[PBEsol] FeMnAs4 (space group No. 10): volume per atom = 15.0 Å^3/atom
[PBEsol] scandium orthovanadate (ScVO4) (space group No. 63): G_Hill = 46.43 GPa, Hill Young's modulus E_H = 118.2 GPa, total energy with respect to the I41/amd structure = 18.04 meV per atom, Hill-averaged Poisson ratio = 0.273, polycrystalline longitudinal sound velocity = 6.597 km s⁻¹